Calculated properties

monoclinic Ga$_{2}$O$_{3}$, Li-S pair (Li$_\text{Ga}$–S$_\text{O}$), charge +1, spin 1/2, on the Ga site with 4 O at a mean 1.84 Å and the O site with 3 Ga at a mean 1.91 Å, about C1 symmetry, nucleus: O with 3 Ga at 1.84 to 1.90 Å, 3.22 Å from the atom with the most spin by hybrid DFT (HSE06) (remark: this charge is never the stable one) => principal component of A(¹⁷O) with the smallest absolute value -5.70 MHz, principal component of A(¹⁷O) with the second-largest magnitude -5.86 MHz, largest-magnitude principal value of the ¹⁷O hyperfine tensor -15.9 MHz, core-polarization contribution to the ¹⁷O isotropic hyperfine coupling constant 2.50 MHz
ferroelectric orthorhombic HfO$_{2}$, La-Zr pair (La$_\text{Hf}$–Zr$_\text{Hf}$), charge 0, spin 1/2, about C1 symmetry, nucleus: O with 3 Hf at 2.11 to 2.24 Å and 1 La at 2.43 Å, 4.66 Å from the atom with the most spin by hybrid DFT (HSE06) (remark: a lower, rearranged state exists; the electron may be partly the host's own) => principal component of A(¹⁷O) with the smallest absolute value -0.80 MHz, principal component of A(¹⁷O) with the second-largest magnitude -0.81 MHz, largest-magnitude principal value of the ¹⁷O hyperfine tensor -9.67 MHz, core-polarization contribution to the ¹⁷O isotropic hyperfine coupling constant 2.48 MHz
rutile GeO$_{2}$, Co-for-Ge substitution, charge -2, spin 3/2, about D2h symmetry, nucleus: O with 3 Ge at 1.87 to 1.90 Å, 4.46 Å from the atom with the most spin, mean of 8 alike by hybrid DFT (HSE06) => principal component of A(¹⁷O) with the smallest absolute value -0.32 MHz, principal component of A(¹⁷O) with the second-largest magnitude -0.35 MHz, largest-magnitude principal value of the ¹⁷O hyperfine tensor -0.96 MHz, core-polarization contribution to the ¹⁷O isotropic hyperfine coupling constant 0.07 MHz
monoclinic ZrO$_{2}$ (P2$_{1}$/c), La-Ti pair (La$_\text{Zr}$–Ti$_\text{Zr}$), charge -2, spin 1/2, about C1 symmetry, nucleus: O with 3 Zr at 2.14 to 2.25 Å and 1 Ti at 2.17 Å, 2.17 Å from the atom with the most spin by hybrid DFT (HSE06) => principal component of A(¹⁷O) with the smallest absolute value -2.11 MHz, principal component of A(¹⁷O) with the second-largest magnitude 4.59 MHz, largest-magnitude principal value of the ¹⁷O hyperfine tensor 4.67 MHz, core-polarization contribution to the ¹⁷O isotropic hyperfine coupling constant 0.66 MHz
HfSiO4 (I41/amd), Sc on Hf's site, charge +1, spin 1, about C1 symmetry, nucleus: O with 1 Si at 1.60 Å, 1 Hf at 2.19 Å and 1 Sc at 2.29 Å, 2.73 Å from the atom with the most spin by hybrid DFT (HSE06) (remark: a lower, rearranged state exists) => principal component of A(¹⁷O) with the smallest absolute value 2.39 MHz, principal component of A(¹⁷O) with the second-largest magnitude -4.76 MHz, largest-magnitude principal value of the ¹⁷O hyperfine tensor -13.8 MHz, core-polarization contribution to the ¹⁷O isotropic hyperfine coupling constant 6.28 MHz
corundum (Al$_{2}$O$_{3}$), Cl-Cl pair (Cl$_\text{O}$–Cl$_\text{O}$), charge +1, spin 1/2, about C1 symmetry, nucleus: O with 4 Al at 1.84 to 1.97 Å, 2.6 Å from the atom with the most spin by hybrid DFT (HSE06) (remark: this charge is never the stable one) => principal component of A(¹⁷O) with the smallest absolute value -118 MHz, principal component of A(¹⁷O) with the second-largest magnitude -118 MHz, largest-magnitude principal value of the ¹⁷O hyperfine tensor -155 MHz, core-polarization contribution to the ¹⁷O isotropic hyperfine coupling constant 7.88 MHz
zircon-type ZrSiO$_{4}$, Al-F pair (Al$_\text{Si}$–F$_\text{O}$), charge -1, spin 1/2, about Cs symmetry, nucleus: O with 1 Si at 1.61 Å and 2 Zr at 2.16 to 2.19 Å, 2.16 Å from the atom with the most spin by hybrid DFT (HSE06) => principal component of A(¹⁷O) with the smallest absolute value 2.37 MHz, principal component of A(¹⁷O) with the second-largest magnitude 8.75 MHz, largest-magnitude principal value of the ¹⁷O hyperfine tensor 9.18 MHz, core-polarization contribution to the ¹⁷O isotropic hyperfine coupling constant 0.83 MHz
ordered Hf$_{0.5}$Zr$_{0.5}$O$_{2}$ (Pc), S-for-O substitution, polar orthorhombic phase, Hf and Zr in alternate (001) planes, charge +3, spin 1/2, on the O site with 2 Hf and 1 Zr at a mean 2.11 Å, about C1 symmetry, nucleus: O with 1 S at 1.64 Å, 2 Hf at 2.22 to 2.31 Å and 1 Zr at 2.53 Å, 1.64 Å from the atom with the most spin by hybrid DFT (HSE06) (remark: this charge is never the stable one) => principal component of A(¹⁷O) with the smallest absolute value -0.43 MHz, principal component of A(¹⁷O) with the second-largest magnitude 3.53 MHz, largest-magnitude principal value of the ¹⁷O hyperfine tensor -28.1 MHz, core-polarization contribution to the ¹⁷O isotropic hyperfine coupling constant 5.74 MHz
rutile TiO$_{2}$, Al-H pair (Al$_\text{Ti}$–H$_\text{i}$), charge -1, spin 1/2, about C1 symmetry, nucleus: O with 3 Ti at 1.87 to 2.03 Å, 2.03 Å from the atom with the most spin, the lower in isotropic coupling's size of 2 such by hybrid DFT (HSE06) => principal component of A(¹⁷O) with the smallest absolute value 0.40 MHz, principal component of A(¹⁷O) with the second-largest magnitude 7.65 MHz, largest-magnitude principal value of the ¹⁷O hyperfine tensor 9.25 MHz, core-polarization contribution to the ¹⁷O isotropic hyperfine coupling constant -1.05 MHz
rock-salt MgO, Ti-vacancy pair (Ti$_\text{Mg}$–V$_\text{Mg}$), charge -1, spin 1/2, about Cs symmetry, nucleus: O with 5 Mg at 2.10 to 2.13 Å and 1 Ti at 2.17 Å, 2.17 Å from the atom with the most spin by hybrid DFT (HSE06) => principal component of A(¹⁷O) with the smallest absolute value 3.22 MHz, principal component of A(¹⁷O) with the second-largest magnitude 3.53 MHz, largest-magnitude principal value of the ¹⁷O hyperfine tensor -3.59 MHz, core-polarization contribution to the ¹⁷O isotropic hyperfine coupling constant 0.84 MHz
alpha-quartz SiO2 (P3221), Sn on Si's site next to interstitial Cu, charge +2, spin 1/2, about C1 symmetry, nucleus: O with 1 Si at 1.67 Å, 1 Cu at 1.87 Å and 1 Sn at 2.00 Å, 1.87 Å from the atom with the most spin by hybrid DFT (HSE06) => principal component of A(¹⁷O) with the smallest absolute value -21.3 MHz, principal component of A(¹⁷O) with the second-largest magnitude -21.6 MHz, largest-magnitude principal value of the ¹⁷O hyperfine tensor -55.9 MHz, core-polarization contribution to the ¹⁷O isotropic hyperfine coupling constant 8.24 MHz
cubic Y$_{2}$O$_{3}$ (Ia$\bar{3}$), Al-H pair (Al$_\text{Y}$–H$_\text{i}$), charge +2, spin 1/2, on the Y site with 6 O at a mean 2.28 Å, about C1 symmetry, nucleus: O with 1 Al at 1.82 Å and 3 Y at 2.37 to 2.60 Å, 2.83 Å from the atom with the most spin by hybrid DFT (HSE06) => principal component of A(¹⁷O) with the smallest absolute value 1.34 MHz, principal component of A(¹⁷O) with the second-largest magnitude 1.61 MHz, largest-magnitude principal value of the ¹⁷O hyperfine tensor -25.2 MHz, core-polarization contribution to the ¹⁷O isotropic hyperfine coupling constant 7.37 MHz